{"compound": "Pt5Al3 intermetallic", "space_group": "Pbam", "system": "r2SCAN-relaxed structure, c < a < b", "method": "LAK", "ballistic-limit conductance per cross-sectional area, current crossing the (001) plane [×10¹⁵ S/m²]": 0.342, "ballistic-limit conductance per cross-sectional area, current crossing the (100) plane [×10¹⁵ S/m²]": 0.313, "ballistic-limit conductance per cross-sectional area, current crossing the (010) plane [×10¹⁵ S/m²]": 0.445, "ballistic-limit conductance per cross-sectional area, current crossing the (110) plane [×10¹⁵ S/m²]": 0.353, "ballistic-limit conductance per cross-sectional area, current crossing the (101) plane [×10¹⁵ S/m²]": 0.333, "ballistic-limit conductance per cross-sectional area, current crossing the (011) plane [×10¹⁵ S/m²]": 0.366}
{"compound": "CsCl-type PdIn", "method": "r2SCAN meta-GGA", "remark": "not checked against measurements", "ballistic-limit conductance per cross-sectional area, current crossing the (001) plane [×10¹⁵ S/m²]": 0.833, "ballistic-limit conductance per cross-sectional area, current crossing the (110) plane [×10¹⁵ S/m²]": 0.817, "ballistic-limit conductance per cross-sectional area, current crossing the (111) plane [×10¹⁵ S/m²]": 0.847, "direction-averaged specific Sharvin conductance [×10¹⁵ S/m²]": 0.829}
{"compound": "La3Sn5 intermetallic", "space_group": "Cmcm", "system": "after r2SCAN structural relaxation, unit cell with b < a < c", "method": "LAK", "ballistic-limit conductance per cross-sectional area, current crossing the (111) plane [×10¹⁵ S/m²]": 0.273}
{"compound": "cubic Laves phase NbBe2", "system": "structure optimized with r2SCAN", "method": "r2SCAN with spin–orbit coupling", "ballistic-limit conductance per cross-sectional area, current crossing the (001) plane [×10¹⁵ S/m²]": 0.386, "ballistic-limit conductance per cross-sectional area, current crossing the (110) plane [×10¹⁵ S/m²]": 0.392, "ballistic-limit conductance per cross-sectional area, current crossing the (111) plane [×10¹⁵ S/m²]": 0.390}